First-principles data

amorphous Si0.9B0.1O1.95 on 4H-SiC / r²SCAN with hybrid band edges (remark: a learned potential made the glass; this method failed a lab check: barrier for electrons) / electron barrier height: 3.138 eV
Zr (0001) deposited on Si2N2O (010) (sinoite type) / r²SCAN+rVV10 with HSE06 band edges / n-type Schottky barrier: 3.20 eV